DFT results

compound  space group  system  functional  remark  computed band gap [eV]
ScBiAl$_2$O$_6$  R3  under uniaxial strain of +1.6% in the [0001] direction  GW (G0W0@PBEsol)  doubtful: the step to a band edge, which was taken from another method's bands, may not hold here  4.45
Ga$_3$Al$_3$AsP$_5$  P1  at 2 GPa  PBE  -  1.49